Computed values

Within r²SCAN, P on Ge's site next to a vacancy of Ge in diamond-cubic Ge (Fd-3m) (at the measured lattice, charge -3, C3v symmetry) is found to have a mean distance from P to 3 Ge neighbours (for the defect's P, 64-site cell, one k-point) of 2.387 Å and a net spin moment of 0 μB.